Computed values

Q: What does PBE0 give for Au6 Ge1 Rb2 Si1 in R3m, rhombohedral (remark: doubtful)?
A: The calculated band gap Eg is 0.92 eV.